PBEsol on HSE06 geometries predicts that interstitial C next to interstitial F in diamond cubic Si (space group Fd-3m) (charge 0, spin 1/2, about Cs symmetry, nucleus: F with 1 Si at 1.66 Å, part of the defect, 2.7 Å from the atom with the most spin) (remark: sensitive to the k-mesh) has a net spin within the atom's Voronoi cell of 0.000 electrons.